Calculated properties

- amorphous SiO2 with 4.1 OH per nm², O atom (in a molecule with no bond to the surface; bonded to C and Hf; accepting an H bond from O) of intact adsorbed Hf(MeCp)2Me(OMe), coverage 0.69 per nm²: PBEsol ΔSCF on r2SCAN+rVV10 geometries (remark: its lab check passed, but had no case like this; one small patch, and a learned potential made the glass; the surface is metastable, as it has a lower form) O 1s binding energy (referenced to the vacuum level of the adsorbate-free surface, calibrated to one measured line) 537.24 eV, O 1s CLS relative to the substrate component -0.93 eV
- hydroxylated m-HfO$_2$(-111) termination (per nm²: 2.3 terminal OH, 2.3 μ-OH, 2.3 H$_2$O), surface O atom (bonded to H and 3 Hf; donating an H bond to O; 1.5 Å below the adsorbate-free surface's top heavy atom) beside reacted HCOOH (split into CHO2 (on Hf) and H (on O)), coverage 0.76 per nm²: PBEsol ΔSCF on r2SCAN+rVV10 geometries (remark: its lab check passed, but had no case like this; other products may be lower) O 1s binding energy (referenced to the vacuum level of the adsorbate-free surface, calibrated to one measured line) 536.32 eV, O 1s CLS relative to the substrate component 1.43 eV
- bare (0001) surface of α-Al$_2$O$_3$, surface O atom (bonded to H and 3 Al; donating an H bond to O; 0.1 Å below the adsorbate-free surface's top heavy atom) beside reacted EtCOOH (split into C3H5O2 (on Al) and H (on O)), coverage 0.73 per nm²: PBEsol ΔSCF on r2SCAN+rVV10 geometries (remark: other products may be lower) O 1s binding energy (referenced to the vacuum level of the adsorbate-free surface, calibrated to one measured line) 537.27 eV, O 1s CLS relative to the substrate component 1.80 eV